DFT results

r2SCAN gives the (100) facet of triclinic copper(II) tantalate (CuTa2O6) (P-1) (7.3 Å slab) (remark: not the ground state) a net magnetic moment μ of 0.11 μB per atom.
r2SCAN gives a substitutional vanadium impurity at the chromium site (9-fold site) in tetragonal Cr2As (P4/nmm) (on 1 of 16 sublattice sites) (remark: doubtful: the cells may be in different spin or electronic states, so their differences needn't come from the stated change) a unit-cell edge length a of 3.807 Å, a cell parameter along the c axis of 6.550 Å, a ⟨d⟩ from the doped site to its 9 NNs of 2.792 Å and a ΔV/V (per-atom volumes) of 2.241 %.
r2SCAN predicts that monoclinic AlGaSSe2 (Cc) has a ρ of 3.920 g/cm3, a mean nearest-neighbor separation of 2.288 Å, a unit-cell edge length a of 6.756 Å, a lattice constant b of 11.39 Å, a cell parameter along the c axis of 6.758 Å and a lattice angle β of the conventional cell of 111.0 deg.
LDA gives monoclinic Cd5STeSe3 (Pm) (remark: doubtful: it includes the strain energy of another functional's geometry) a formation energy from the elements of -0.48 eV atom⁻¹.
PBEsol gives a neutral Fe-on-Gd antisite in GdFe2 (Fd-3m) (24-atom cell, Fe-rich) a formation energy of 0.99 eV.
PBEsol gives Ga substituting for Ta in double perovskite Sr2AlTaO6 (Fm-3m) (1 in 4) (remark: doubtful) a substitutional energy of 7.95 eV.
PBEsol gives Cu substituting for Zn (next to 4 Ru and 8 Zn) in RuAg2Zn5 (C2/m) (1 in 20) a substitutional energy of -0.04 eV.
LC-ωPBE gives a neutral zinc antisite on the calcium site in trigonal CaZnSbH (P3m1) (36 atoms per supercell) a computed widest band gap in the vicinity of the Fermi level of 4.528 eV and a computed highest occupied to lowest unoccupied eigenvalue gap of 4.528 eV.